First-principles data

Crystal	Functional	Remark	E_ads (vs. isolated atom, negative = bound) [eV]
lone W atom adsorbed on Mo(110) with both in-plane lattice constants expanded by 3%	RPBE	the same calculation in r2SCAN+rVV10 missed its lab check on metal adatoms	-6.185
single Co adatom on the Ru(0001) surface whose outermost layer is one-quarter In	PBEsol	the same calculation in r2SCAN+rVV10 missed its lab check on metal adatoms; the added element's arrangement is assumed	-4.735
single Cu adatom on Cu(100) with 25% of the surface-layer atoms replaced by Ir	RPBE	the same calculation in r2SCAN+rVV10 missed its lab check on metal adatoms; the adatom is partly embedded, or the surface buckles under it; the added element's arrangement is assumed	-2.960
single Ru adatom on the Ta(110) surface whose outermost layer is one-quarter Pd	r2SCAN+rVV10	this method missed its lab check on metal adatoms; the added element's arrangement is assumed	-6.269
isolated aluminum adatom on TiN(111) with NH groups filling all nitrogen sites of the next growth layer	r2SCAN+rVV10	this method missed its lab check on metal adatoms; an idealized termination	-3.515
lone copper adatom on monolayer MoS2	rev-vdW-DF2	the same calculation in r2SCAN+rVV10 missed its lab check on metal adatoms	-1.400
single Cu adatom on the Co(0001) surface whose outermost layer is one-quarter In	RPBE	the same calculation in r2SCAN+rVV10 missed its lab check on metal adatoms; the added element's arrangement is assumed	-2.644
single Cu adatom on the W(110) surface whose outermost layer is one-quarter Mg	PBEsol	the same calculation in r2SCAN+rVV10 missed its lab check on metal adatoms; the added element's arrangement is assumed	-4.100
a single C adatom on bare θ-TaN(0001), ending in Ta	r2SCAN+rVV10	not checked against measurements; the program warned about an electronic state; the slab's magnetism may be an artefact	-8.000
a single Co adatom on Si(111), with one F on each top Si atom	r2SCAN+rVV10	this method missed its lab check on metal adatoms; the adatom is metastable, as it's lower once it enters or rearranges the surface; it lies within the top layers, so is no ordinary adatom; may depend on the cell and k-mesh; an idealized termination	-3.278
Rh self-adatom on Rh(111) in the presence of 0.25 ML O	PBEsol	the same calculation in r2SCAN+rVV10 missed its lab check on metal adatoms; the added element's arrangement is assumed	-4.890
Cu adatom on Au(111)	r2SCAN+rVV10	this method missed its lab check on metal adatoms	-3.052